Calculated properties

amorphous ternary oxide containing indium and gallium in a mole ratio of 2 to 1, Ga atom (with a share of the trapped electrons; neighbours O at 1.88, 1.94 and 1.95 Å; nearest metal In at 2.73 Å; 1.62 Å from the defect) at an O vacancy holding one H (charge -1; as H on metal; the missing O was bonded to 2 In and 1 Ga; nearest metals Ga at 1.6 Å, In at 1.9 Å, In at 2.4 Å, In at 3.1 Å and Ga at 3.1 Å) by LAK ΔSCF on r2SCAN geometries (remark: not checked against measurements; a learned potential made the glass; metals trap two of the electrons, and in HSE06 such forms are almost never as stable as charge +1; without the cell's charged background, about 0.2 eV higher per unit of positive charge) → Ga 2p core-level binding energy shift relative to the Ga average in the defect-free film -0.54 eV
amorphous ternary oxide containing gallium and zinc in a mole ratio of 5 to 1, Ga atom (neighbours O at 1.88, 1.95, 2.03 and 2.11 Å; H at 1.55 Å; nearest metal Ga at 3.03 Å; 1.55 Å from the defect) at interstitial H (charge -1; as H on metal; nearest metals Ga at 1.6 Å, Ga at 2.7 Å, Ga at 3.2 Å, Ga at 3.2 Å and Zn at 3.4 Å) by HSE06 ΔSCF on r2SCAN geometries (remark: not checked against measurements; a learned potential made the glass; usually not the lowest form at this charge; includes a lasting rearrangement of the glass; without the cell's charged background, about 0.2 eV higher per unit of positive charge) → Ga 2p core-level binding energy shift relative to the Ga average in the defect-free film -0.66 eV